DFT results

silver at the Σ7 (321)[-111] symmetric tilt grain boundary in body-centered cubic molybdenum, Mo-site substitution, d = 2.0 Å from the GB plane, GB area per solute 0.93 nm²; r²SCAN (remark: this method missed its lab check); solute binding energy relative to a substitutional site in bulk Mo, negative if bound -0.56 eV